DFT results

Crystal, Symmetry, System, Theory, Magnetic moment [μB per atom]
CoPt6Al, P4/mmm, -, TM, 0.00
Pr2ZnSi, P4/mmm, -, PBEsol+SOC, 1.10
W5Co, Cmmm, -1.5% uniaxial strain along [100], BEEF-vdW, 0.28
CoNi2Ge, P4/mmm, -, MS-B86bl, 0.29
Co3AgCu2, P3m1, -, DFT-r2SCAN, 0.91
K2FeSe2, Ibam, -, DFT-r2SCAN, 0.80
Mn4Co5, I4/mmm, +3.6% uniaxial strain along [100], optPBE-vdW, 2.30
Ni4Pd3, I4/mmm, on the lattice of Ni4Ag3, DFT-PBEsol, 0.51
KU2Te6, Immm, -, DFT-HSE06, 0.40
ErAgTe2, P-42_1m, at 2 GPa, mBEEF, 0.74
RbLi2CrO4, I-42m, spins alternating (101) planes, DFT-HSE06, 0.00
HfZrVSe6, R3, -, rev-vdW-DF2, 0.13